Calculations on the O$_\text{N}$ defect in sinoite (Si$_2$N$_2$O) (charge 0, spin 1/2, about C1 symmetry, nucleus: O with 2 Si at 1.62 Å, 3.78 Å from the atom with the most spin) with HSE06 (remark: this charge is never the stable one) yield a ¹⁷O hyperfine coupling (A$_{xx}$ + A$_{yy}$ + A$_{zz}$)/3 of -2.65 MHz, a ¹⁷O dipolar hyperfine coupling T (A∥ = a$_{iso}$ + 2T) of -0.20 MHz, a ¹⁷O C$_Q$ of -5.25 MHz, a quadrupole asymmetry parameter of 0.06 and a spin density integrated over the atom's Voronoi cell of 0.002 electrons.
With ωB97M-V//ωB97X-D3(BJ), we obtain for gaseous CrI (name: chromium monoiodide) a ΔE for cation relaxation from the neutral equilibrium structure of -0.02 eV.
Calculations on the reaction SiHI3* → SiI3* + H* on Ru/Si-terminated CsCl-type RuSi(110) with harmonic transition-state theory on RPBE//rev-vdW-DF2 (remark: the path may rise further; it probably has a faster way to split; only an estimate, as no saddle converged; the reactant is unbound in this method, so this means little) yield a log10 of the forward rate coefficient in s⁻¹ at 200 °C of 11.3, a log10 of the forward rate coefficient in s⁻¹ at 300 °C of 11.6 and a log10 of the forward rate coefficient in s⁻¹ at 400 °C of 11.8.
Calculations on oxygen vacancy in amorphous Ga–Zn–O (Ga:Zn = 5:1) with DD-PBE0 (remark: a learned potential made the glass; may be too deep; leaves out levels buried in the valence band) yield a site-to-site spread (SD) of the occupied defect Kohn-Sham eigenvalue, charge state 0 of 0.35 eV.